DFT results

Calculations on a freestanding sheet of Bi5SbTe3Se6 with DFT-r2SCAN yield an E_form of -0.31 eV per atom.
In experiments on Cs2ZrCl6 (Fm-3m), the formation enthalpy is -1992 kJ/mol (298 K). With DFT-r2SCAN, we obtain for Cs2ZrCl6 in Fm-3m an E_form of -2.33 eV per atom.
With optB88-vdW, we obtain for Ge2Sb4SeTe7 in Cm (remark: doubtful: it includes the strain energy of another functional's geometry) an E_form of -0.11 eV per atom.
With WC, we obtain for SnGeSi2O8 in Pm (remark: doubtful: it includes the strain energy of another functional's geometry) an E_form of -2.14 eV per atom.
With DFT-PBE, we obtain for TaNb5As3P3 in Cm (remark: doubtful: it includes the strain energy of another functional's geometry) an E_form of -0.84 eV per atom.
In experiments on NiSi (Pnma), the formation enthalpy is -0.447 eV/atom (298 K). Calculations on MnP-type NiSi in Pnma with DFT-PBE (remark: doubtful: it includes the strain energy of another functional's geometry) yield an E_form of -0.48 eV per atom.
Calculations on In2CS in R3m with DFT (LDA) (remark: doubtful: it includes the strain energy of another functional's geometry) yield an E_form of 0.25 eV per atom.
With DFT-PBEsol, we obtain for GeCSi6 in Pm an E_form of 0.17 eV per atom.
Calculations on Pt3Se4Te2 in P3m1 with PET-MAD-S 1.6 (machine-learned potential) (remark: doubtful: it includes the strain energy of another functional's geometry) yield an E_form of -0.41 eV per atom.
Calculations on a freestanding sheet of niobium diselenide in P6_3/mmc (1L) with MACE-MPA-0 (machine-learned potential) (remark: doubtful: it includes the strain energy of another functional's geometry) yield an E_form of -0.80 eV per atom.
With DFT (LDA), we obtain for lanthanum aluminum germanide in I4_1md (remark: doubtful: it includes the strain energy of another functional's geometry) an E_form of -0.74 eV per atom.
In the lab, ZrO2 (phase not stated) shows a formation enthalpy of -1090 kJ/mol (298 K). With SevenNet-0 (machine-learned potential), we obtain for zirconia in P4_2/nmc an E_form of -3.33 eV per atom.
Calculations on B20 cobalt monogermanide with DFT-PBE (remark: doubtful: it includes the strain energy of another functional's geometry) yield an E_form of -0.09 eV per atom.
With DFT-PBE, we obtain for Ti3Co3SiGe2 in P-6 an E_form of -0.66 eV per atom.
With SevenNet-l3i5+D3(BJ) (machine-learned potential), we obtain for BiSb3Se2Te4 in Pm an E_form of -0.21 eV per atom.
With SevenNet-0 (machine-learned potential), we obtain for BeZn2SSe2 in P3m1 an E_form of -0.71 eV per atom.
Calculations on Sc3Ga2N5 in C2/m with DFT-PBE yield an E_form of -1.10 eV per atom.
With DFT-PBEsol, we obtain for EuAg3Au2 in Cmmm an E_form of -0.30 eV per atom.
Calculations on MgZn2S2Se in P3m1 with PET-OMAD-S+D3(BJ) (machine-learned potential) yield an E_form of -0.97 eV per atom.
Calculations on a freestanding sheet of PbBrI in P3m1 (1L) with rev-vdW-DF2 yield an E_form of -0.97 eV per atom.
With DFT (LDA), we obtain for a sheet of GeSb2STe3 in R3m (1 layer) an E_form of -0.07 eV per atom.
Calculations on Pd3PtGe2Si2 in Cm with DFT (LDA) yield an E_form of -0.59 eV per atom.
With rev-vdW-DF2, we obtain for a freestanding sheet of lead oxalate in P-1 (1L) an E_form of -1.23 eV per atom.
Calculations on CaCO in I4mm with PBE+D3 (remark: doubtful: it includes the strain energy of another functional's geometry) yield an E_form of -0.76 eV per atom.
With DFT-PBEsol, we obtain for ZrNbC2 in R-3m an E_form of -0.81 eV per atom.
With DFT-PBEsol, we obtain for bismuth tantalate in Pmn2_1 an E_form of -2.12 eV per atom.
Calculations on Pb2TeSe in Pmc21 with DFT-r2SCAN (remark: doubtful: it includes the strain energy of another functional's geometry) yield an E_form of -0.56 eV per atom.
With PET-OMAD-S (machine-learned potential), we obtain for TiSnS4 in Imma an E_form of -0.84 eV per atom.
With DFT-PBEsol, we obtain for Ni2CuZn3 in P4/mmm an E_form of -0.21 eV per atom.
Calculations on BaSiGe in I4_1md with RPBE (remark: doubtful: it includes the strain energy of another functional's geometry) yield an E_form of -0.35 eV per atom.
With MACE-MPA-0 (machine-learned potential), we obtain for Li12Cl9IBr2 in C2/m an E_form of -1.80 eV per atom.
In experiments on PbBr2 (Pnma), the formation enthalpy is -66.24 kcal/mol (298 K). Calculations on lead bromide in R-3m with PET-OMat-S (machine-learned potential) (remark: doubtful: it includes the strain energy of another functional's geometry) yield an E_form of -1.07 eV per atom.